Calculations on a film with its surfaces parallel to the (100) planes of YFe$_4$Ge$_2$ (approximately 7 Å thick, with Sn on the outermost Ge sites) with r²SCAN yield a density of states N(E) averaged over approximately E$_F$ ± 0.2 eV of 0.799 states/eV per atom, a near-E$_F$ spin polarization of -21.44 % and a highest spin moment of any atom of 2.674 Bohr magnetons.

With LDA, we obtain for a (110)-oriented surface of NbW$_2$Mo$_4$ (space group Fmmm, No. 69) (3.9 Å thick layer) a density of states N(E) averaged over approximately E$_F$ ± 0.2 eV of 1.125 states/eV per atom.

Calculations on a (110)-oriented surface of TiRuFeAl (space group F-43m, No. 216) (6.3 Å thick layer) with LDA yield a density of states N(E) averaged over approximately E$_F$ ± 0.2 eV of 0.990 states/eV per atom, a near-E$_F$ spin polarization of -36.75 % and a highest spin moment of any atom of 1.702 Bohr magnetons.

Calculations on a (110)-oriented surface of CaNbRh$_2$ (space group P4/mmm, No. 123) (11.1 Å thick layer) with LDA yield a density of states N(E) averaged over approximately E$_F$ ± 0.2 eV of 0.802 states/eV per atom.